Calculated properties

harmonic transition-state theory on rev-vdW-DF2 predicts that the reaction Rh(EtCp)(chd)* → Rh(cyclo[C(CHCH3)CHCHCHCH])(chd)* + H* on Rh(111) precovered with 1.3 (EtCp) per nm² (1.57 nm² cell, chd: 1,3-cyclohexadiene) (remark: this method missed its lab check on clean surfaces' barriers; any barrier to entering the layer is left out; may be too fast, as any rise to the separated fragments isn't counted) has a log10 of the reaction probability per collision from the gas (300 °C, if the layer doesn't block it) of 0.0.
harmonic transition-state theory on optB88-vdW//rev-vdW-DF2 gives the reaction Cu(hfac)(vtms)* → Cu(hfac)* + vtms* on Al-terminated θ-CuAl2(001) precovered with 13.7 H per nm² (1.83 nm² cell, hfac: hexafluoroacetylacetonate, vtms: vinyltrimethylsilane, SiC5H12) (remark: the same calculation in rev-vdW-DF2 missed its lab check on clean surfaces' barriers; the barrier may be far too high, as the path may not begin at the reactant's lowest pose; the saddle has no imaginary mode on a rigid slab; the surface itself rearranges; the layer rearranges into a higher form than its reference, and a lower one may exist; may include a further rebuilding of the surface; may be too fast, as any rise to the separated fragments isn't counted; further bonds break past the saddle) a log10 of the reaction probability per collision from the gas (300 °C, if the layer doesn't block it) of 0.0.
harmonic transition-state theory on rev-vdW-DF2 predicts that the reaction Al(C2H5)3* → Al(C2H5)2* + C2H5* on Al-terminated γ-TiAl(110) precovered with 8.8 Cl per nm² (1.37 nm² cell) (remark: this method missed its lab check on clean surfaces' barriers; the surface itself rearranges; counts from the reactant's rearranged layer; the top may be too high, as its layer is in a higher form than the reactant's; the search may have missed a lower arrangement of the layer; may include a further rebuilding of the surface; the layer is metastable; any barrier to entering the layer is left out; may be too fast, as any rise to the separated fragments isn't counted) has a log10 of the reaction probability per collision from the gas (300 °C, if the layer doesn't block it) of -4.9.
harmonic transition-state theory on RPBE//rev-vdW-DF2 gives the reaction Ru(Me-amd)2(CO)2* → Ru(Me-amd)(CO)2* + Me-amd* on Al-terminated RuAl(100) precovered with 13.6 H per nm² (1.61 nm² cell, Me-amd: N,N'-dimethylacetamidinate) (remark: the barrier may be far too high, as the path may not begin at the reactant's lowest pose; any barrier to entering the layer is left out; DFT didn't follow the whole path; may be too fast, as any rise to the separated fragments isn't counted) a log10 of the reaction probability per collision from the gas (300 °C, if the layer doesn't block it) of -11.2.
harmonic transition-state theory on r2SCAN+rVV10//rev-vdW-DF2 gives H<sub>2</sub>* → 2 H* on silicon-terminated tetragonal WSi<sub>2</sub>(112) precovered with 9.6 chlorine atoms per square nanometre (lateral cell area: 1.24 nm²) (remark: the same calculation in rev-vdW-DF2 missed its lab check on clean surfaces' barriers; the barrier may be far too high, as the path may not begin at the reactant's lowest pose; the saddle has no imaginary mode on a rigid slab; the surface itself rearranges; counts from the reactant's rearranged layer; the search may have missed a lower arrangement of the layer; may include a further rebuilding of the surface; DFT didn't follow the whole path) a log10 of the reaction probability per collision from the gas (300 °C, if the layer doesn't block it) of -6.9.
harmonic transition-state theory on rev-vdW-DF2 gives the reaction SiH2I2* → SiHI2* + H* on Si-terminated IrSi(011) (axes b < a < c) precovered with 19.1 Ir per nm² (1.57 nm² cell) (remark: this method missed its lab check on clean surfaces' barriers; the saddle has no imaginary mode on a rigid slab; the surface itself rearranges) a log10 of the reaction probability per collision from the gas (300 °C) of 0.0.
harmonic transition-state theory on RPBE//rev-vdW-DF2 predicts that the reaction Co(iPr-amd)2* → Co(CH3CH(CH3)NC(CH3)NC(CH3)CH3)(iPr-amd)* + H* on Co/Si-terminated CoSi(100) precovered with 5.1 Cl per nm² (1.56 nm² cell, iPr-amd: N,N'-diisopropylacetamidinate) (remark: any barrier to entering the layer is left out; may be too fast, as any rise to the separated fragments isn't counted; may be bound too weakly, as this method favours another spin) has a log10 of the reaction probability per collision from the gas (300 °C, if the layer doesn't block it) of -28.2.
harmonic transition-state theory on optB88-vdW//rev-vdW-DF2 predicts that the reaction Al(iPr-amd)Cl2* → AlCl2* + iPr-amd* on Al/Ni-terminated NiAl(110) (iPr-amd: N,N'-diisopropylacetamidinate) (remark: the same calculation in rev-vdW-DF2 missed its lab check on barriers) has a log10 of the reaction probability per collision from the gas (300 °C) of -0.1.